The reaction F* + Hf(NMe2)4 → NMe2* + HfF(NMe2)3 (Hf(NMe2)4 = tetrakis(dimethylamido)hafnium) on amorphous HfO2 with 6.7 F per nm² (1.19 nm² cell, gas at 10 Pa) was studied in transition-state theory on ωB97M-V//r2SCAN+rVV10 (remark: r2SCAN+rVV10 missed its lab check on sticking probabilities; crowded by its periodic images; one patch of a glass that a learned potential made; the product can fall back, so it assumes a further step that takes 1 s; the slab has a lower form), where its log10 of the net rate per site in s⁻¹ at 150 °C, ignoring competing reactions equals -3.9, its log10 of the net rate per site in s⁻¹ at 250 °C, ignoring competing reactions equals -2.7, its log10 of the net rate per site in s⁻¹ at 350 °C, ignoring competing reactions equals 0.9 and its log10 of the net rate per site in s⁻¹ at 450 °C, ignoring competing reactions equals 3.6.